First-principles data

| crystal | symmetry | case | functional | result | lab value |
|---|---|---|---|---|---|
| Sn2Ge2SeTe3 | Cm | - | PBE | lattice constant a 14.44 Å; b 4.314 Å; unit-cell edge length c 7.763 Å; ρ 5.921 g/cm3; nearest-neighbor distance averaged over all atoms 2.873 Å; β (conventional cell) 101.6 degrees | - |
| Zn2HfSnO6 | R3 | Sb substituting for Sn, 1 in 4 | PBE | lattice constant a 5.356 Å; unit-cell edge length c 14.45 Å; mean dopant-site bond length (CN = 6) 2.138 Å; lattice volume change on a per-atom basis 0.883 % | - |
| SnPtS4 | - | sheet | PBEsol | lattice constant a 3.593 Å; b 6.205 Å; nearest-neighbor distance averaged over all atoms 2.413 Å; thickness d from the bottommost to the topmost atom 2.799 Å; average distance between S and its 3 nearest neighbours 2.473 Å | - |
| alpha-germanium(II) telluride | R3m | - | r²SCAN | lattice constant a 4.186 Å; unit-cell edge length c 11.08 Å | a = 4.19, c = 10.6 Å (rhombohedrally distorted NaCl type) |
| Ga2NAs | R3m | C substitutional on N, substitution level 1/7 | PBEsol | lattice constant a 3.547 Å; unit-cell edge length c 18.25 Å; mean dopant-site bond length (CN = 4) 2.045 Å; lattice volume change on a per-atom basis -0.592 % | - |
| VTi3Si4 | Pmmm | Zr substitutional on Ti (site 3 of 3), substitution level 1/12 | PBEsol | lattice constant a 3.538 Å; b 4.200 Å; unit-cell edge length c 7.517 Å; mean dopant-site bond length (CN = 12) 2.802 Å; lattice volume change on a per-atom basis 1.545 % | - |
| TaS2 | - | sheet | r²SCAN | lattice constant a 3.387 Å; thickness d from the bottommost to the topmost atom 3.023 Å | - |
| vacancy-ordered double perovskite Cs2PtCl6 | Fm-3m | - | PBEsol | lattice constant a 10.20 Å; ρ 4.221 g/cm3; nearest-neighbor distance averaged over all atoms 2.609 Å; average distance between Cs and its 12 nearest neighbours 3.612 Å | a = 10.19 Å (cubic, powder X-ray diffraction), density 4.197 g/cm³ |
| Bi2Sb2Se3STe2 | Pm | - | PBE+D3(BJ) | lattice constant a 7.173 Å; b 4.140 Å; unit-cell edge length c 9.851 Å; ρ 6.934 g/cm3; nearest-neighbor distance averaged over all atoms 2.846 Å; β (conventional cell) 103.9 degrees | - |
| NbWS2Se2 | P-6m2 | V substituting for Nb, 1 in 4 | PBE+D3(BJ) | lattice constant a 3.258 Å; unit-cell edge length c 12.40 Å; mean dopant-site bond length (CN = 6) 2.497 Å; lattice volume change on a per-atom basis -1.074 % | - |
| beta-Li3PO4 | Pmn21 | N substituting for O (site 2 of 3), 1 in 16 | r²SCAN | lattice constant a 6.051 Å; b 5.265 Å; unit-cell edge length c 4.838 Å; avg. dopant–NN distance 1.622 Å; lattice volume change on a per-atom basis 1.202 % | - |
| Ga3Al2As2Sb3 | Cm | - | PBEsol | lattice constant a 7.284 Å; b 21.04 Å; unit-cell edge length c 4.216 Å | - |